formula & space group & case & theory & remark & result & observed \\
\hline
Nb vacancy on Si-terminated C40 NbSi2(10-11) & - & ideal cut & DFT-PBEsol & not checked against measurements; its lowest form is Si vacancy plus Nb vacancy plus Si adatom; may depend on the cell's size; may not be converged with the cell's size; uses lower magnetic states in which it wasn't relaxed; another, rearranged cut of this plane is lower; this ideal face wouldn't be stable in equilibrium & effective formation energy at 300 °C relative to the stoichiometric bulk crystal 0.21 eV & - \\
m-hafnium(IV) oxide & - & K incorporated on the Hf sublattice (K$_{Hf}$), with the pure elements as reservoirs & hybrid DFT (HSE06) & a hybrid suits this metal reservoir poorly; not checked against measurements & formation energy with the Fermi level at midgap 9.32 eV; thermodynamically stable charge state at E$_{F}$ = E$_{VBM}$ + E$_{g}$/2 -3 e; charge-state +1 formation energy (E$_{F}$ at the VB maximum) 12.85 eV; charge-state 0 formation energy (E$_{F}$ at the VB maximum) 13.28 eV; charge-state -1 formation energy (E$_{F}$ at the VB maximum) 14.54 eV; charge-state -3 formation energy (E$_{F}$ at the VB maximum) 17.84 eV & - \\
gaseous MoO2EtCl⁺ & - & doublet, cation of: chloro(ethyl)dioxomolybdenum & ωB97X-D3(BJ) & - & Hirshfeld spin population on the ethyl ligand 0.72; unpaired spin population on chlorine from Hirshfeld analysis 0.01 & - \\
amorphous 3:1:1 indium-gallium-zinc oxide & - & O atom (neighbours Zn at 1.90 Å (which has 4 O), Zn at 1.91 Å (5 O), In at 2.01 Å (4 O); 1.8 Å from the defect) at an O vacancy holding one H (charge -1; as H on metal; the missing O was bonded to 2 In and 2 Zn; nearest metals Ga at 1.6 Å, In at 1.6 Å, Zn at 2.1 Å, Ga at 3.2 Å and Zn at 3.4 Å) & r²SCAN ΔSCF & not checked against measurements; a learned potential made the glass; it may ionize in a larger cell; metals trap two of the electrons, and in HSE06 such forms are almost never as stable as charge +1; without the cell's charged background, about 0.2 eV higher per unit of positive charge & O 1s BE shift vs. mean O BE of the defect-free film -1.32 eV & - \\
tetragonal SnO$_{2}$ (P42/mnm) with 4.17% of the Sn atoms replaced by Zr (1.1×10²¹ cm⁻³) & - & periodic array of neutral dopants, at the undoped r2SCAN lattice, no spin-orbit coupling & DFT (r2SCAN) & the same calculation in HSE06 missed its lab check & calculated ΔE$_{g}$ on doping (host-like band edges) 0.189 eV & - \\
α-aluminum(III) oxide & - & F incorporated on the O sublattice (F$_{O}$), charge 0, spin 1/2, about C2 symmetry, nucleus: O with 4 Al at 1.82 to 2.03 Å, 1.99 Å from the atom with the most spin, mean of 2 alike & PBEsol on HSE06 geometries & this charge is never the stable one & ¹⁷O hyperfine coupling (A$_{xx}$ + A$_{yy}$ + A$_{zz}$)/3 -143 MHz; axial component of the ¹⁷O hyperfine tensor, (A∥ − A$_{iso}$)/2 -8.00 MHz; ¹⁷O C$_{Q}$ 2.16 MHz; integrated spin magnetization in the atom's Voronoi volume 0.077 electrons & - \\
the gas-phase reaction ZnCl(acac) → ZnCl + acac & - & acac: acetylacetonato & ωB97M-V//PBE0-D3(BJ) & not checked against measurements & bond dissociation enthalpy (BDE) at 298 K 401.9 kJ/mol; Gibbs energy change on reaction at 298 K and 1 bar 346 kJ/mol; Gibbs energy change on reaction at 500 K and 1 bar 306 kJ/mol; Gibbs energy change on reaction at 700 K and 1 bar 267 kJ/mol & - \\
amorphous In-Ga-Zn oxide (In:Ga:Zn = 2:1:2) & - & In atom (bonded to 5 O; to 6 O without the defect; 2.44 Å from the defect) at an O vacancy (charge 0; the missing O was bonded to 3 In and 1 Ga; nearest metals Ga at 1.6 Å, In at 1.9 Å, In at 2.4 Å, In at 2.4 Å and Ga at 3.5 Å) & LAK on r²SCAN geometries & such values missed their lab check, which had only other elements; a learned potential made the glass & quadrupole coupling constant C_Q of ¹¹⁵In 113 MHz & - \\
α-quartz silicon(IV) oxide & - & Zr incorporated on the Si sublattice (Zr$_{Si}$), with the pure elements as reservoirs & rev-vdW-DF2 with HSE06 band edges & not converged with the cell's size; not checked against measurements & formation energy with the Fermi level at midgap -0.72 eV; thermodynamically stable charge state at E$_{F}$ = E$_{VBM}$ + E$_{g}$/2 0.00 e & - \\
C & Fd-3m & N on C's site next to a vacancy of C, charge -2, spin 1/2, about Cs symmetry, nucleus: C with 3 C at 1.48 to 1.51 Å, with the most spin, mean of 2 alike & hybrid DFT (HSE06) & - & ¹³C hyperfine tensor eigenvalue with the smallest absolute value 185 MHz; principal ¹³C hyperfine coupling constant of intermediate magnitude 185 MHz; ¹³C hyperfine tensor eigenvalue with the largest absolute value 310 MHz; core-polarization contribution to the ¹³C isotropic hyperfine coupling constant -45.9 MHz & - \\
P21/c HfO$_{2}$ with 6.25% of the cations replaced by Gd, charge-balanced by O vacancies at 1.56% site concentration & - & clamped to the polar phase's (001) plane at +1% biaxial strain, in its own lowest orientation, one quasi-random Hf30Gd2O63 cell & DFT-PBEsol & not checked against measurements; 4f levels left out & calculated bandgap energy (counting any defect levels) 3.89 eV & - \\
lutetium nickel silicide Lu$_{3}$Ni$_{6}$Si$_{2}$ & No. 229 & r2SCAN structure & hybrid DFT (HSE06) & - & areal ballistic conductance for transport normal to the (001) plane 0.0699 ×10¹⁵ S/m²; areal ballistic conductance for transport normal to the (110) plane 0.0715 ×10¹⁵ S/m²; areal ballistic conductance for transport normal to the (111) plane 0.0737 ×10¹⁵ S/m² & - \\
cubic indium monophosphide & No. 216 & Se incorporated on the P sublattice (Se$_{P}$) & DD-RSH-CAM + a hydrogenic model with r²SCAN's band mass & this method missed its lab check & E(0/+) - E$_{VBM}$ 1.45 eV; E$_{CBM}$ - E(0/+) 0.00 eV & InP (F-43m): defect level below the conduction band 7 meV, or 0.007 eV (for Se, donor) \\
amorphous InGaZnO$_{4}$ & - & Ga atom (bonded to 4 O; 3.88 Å from the defect) at an O vacancy holding one H (charge -1; as H on metal; the missing O was bonded to 3 In and 1 Zn; nearest metals Zn at 1.5 Å, Zn at 1.7 Å, Zn at 1.8 Å, Zn at 2.4 Å and Zn at 3.2 Å) & LAK on r²SCAN geometries & such values missed their lab check; a learned potential made the glass; metals trap two of the electrons, and in HSE06 such forms are almost never as stable as charge +1; includes a lasting rearrangement of the glass & ⁷¹Ga NMR quadrupolar coupling parameter C_Q -9.3 MHz & - \\
boron monoarsenide (BAs) & No. 216 & 1/6[11$\bar{2}$](111) slip, in the glide set, beside an intrinsic fault, as in twinning & LDA on r²SCAN geometries & not checked against measurements & γ$_{usf}$ above the defect-free crystal, relaxed only along the plane normal 2466 mJ/m²; γ at the end point of the slip curve, zero at the perfect crystal, atoms relaxed only perpendicular to the slip plane 4.6 mJ/m² & - \\
bare Mo(110) & - & reaction Ru(EtCp)2 → C14H17Ru* + H* (by C-H scission; Ru(EtCp)2 = bis(ethylcyclopentadienyl)ruthenium) at a full inhibitor layer of 3-hexyne (bound by hexyne → C6H9* + ½ H2; 3.3 per nm²), less one molecule per cell,, 1.54 nm² cell, gas at 10 Pa & transition-state theory on r²SCAN+rVV10 & not checked against measurements; assumes that the H is carried off; with estimated vibrations & base-10 logarithm of the per-site net rate in s⁻¹ at 150 °C, assuming no competing reactions 1.6; base-10 logarithm of the per-site net rate in s⁻¹ at 250 °C, assuming no competing reactions 1.0; base-10 logarithm of the per-site net rate in s⁻¹ at 350 °C, assuming no competing reactions 0.6 & - \\
H atom transfer from adsorbed CH$_{3}$CHCH to the Al-terminated θ-CuAl$_{2}$(001) surface, leaving CH$_{3}$CCH* & - & - & optB88-vdW//rev-vdW-DF2 & not checked against measurements & reaction energy with each species adsorbed separately 0.60 eV & - \\
CH$_{3}$CH$_{2}$CH$_{2}$ adsorbate on the Al/Ir-terminated IrAl(110) facet & - & - & r²SCAN+rVV10//rev-vdW-DF2 & the same calculation in rev-vdW-DF2 missed its lab check & E$_{f}$ (vs. CH$_{4}$(g), H$_{2}$(g)) 1.67 eV & - \\
bare Cu2O(111) & - & ordered monolayer of the carboxylic acid C7H5F9O2 (R-COOH → RCOO* + H*, R = 1H,1H,2H,2H-perfluorohexyl, H* on a surface anion) & rev-vdW-DF2 & this kind of calculation missed its lab check; a non-stoichiometric surface may be more stable; at one density or more, protons moved, so the layer isn't quite the equation's product; at one density or more, includes a rearrangement of the surface & grafting density giving the lowest per-molecule energy (of 1.61, 2.15 and 3.23) 1.61 molecules/nm² & - \\
gas-phase dissociation Hf(SiH3)(OMe)3 → Hf(SiH3)(OMe)2 + OCH3 & - & - & PBE0-D3(BJ)//ωB97X-D3(BJ) & not checked against measurements & 0 K bond dissociation energy 5.24 eV & - \\
SnF$_{4}$(001) & - & reaction Sn* + 4 F* + HNMe2(g) → Sn vacancy + SnF3(NMe2)(g) + HF(g) at a top Sn atom (originally bonded to 6 F), 1.65 nm² cell & r²SCAN+rVV10 & this method missed its lab check on which materials etch & overall reaction energy per atom removed 4.89 eV & - \\
W self-diffusion along the Σ13 (510)[001] symmetric tilt grain boundary in bcc W & - & - & DFT-PBEsol & the same calculation in r2SCAN missed its lab check; a lower path may exist & Q ∥ [001] (incl. any defect formation) 2.80 eV; Q ∥ [1$\bar{5}$0] (incl. any defect formation) 4.91 eV; activation energy difference relative to bulk diffusion, along the easiest direction -2.34 eV & - \\
gas-phase dissociation MoOCl(OMe)⁺ → MoO(OMe)⁺ + Cl & - & - & ωB97M-V//ωB97X-D3(BJ) & not checked against measurements & 0 K dissociation energy 3.65 eV & - \\
Sr-Cu-Ga compound SrCu$_{2}$Ga & No. 166 & (0001) top surface, current in that plane and perpendicular to [11-20], single crystal with fully diffuse surfaces & r²SCAN + a Boltzmann size-effect model & not checked against measurements; its bulk resistivity comes from a calculation that missed its lab check & electrical resistivity at T = 295 K for a square cross-section interconnect line with 5 nm width 19.2 μΩ·cm; electrical resistivity at T = 295 K for a square cross-section interconnect line with 10 nm width 15.0 μΩ·cm; electrical resistivity at T = 295 K for a square cross-section interconnect line with 20 nm width 12.6 μΩ·cm & - \\